Ge_In near the a-HfO2/a-In2O3 interface, 3.1 Å into the a-In2O3 from interface 1 | hybrid DFT (HSE06) (remark: one site in one model; shallow levels aren't counted; includes a wider rearrangement of the stack) | equilibrium trap charge state with EF at Ev of a-In2O3 3 e | stable charge state with the Fermi level at the conduction band minimum of a-In2O3 1 e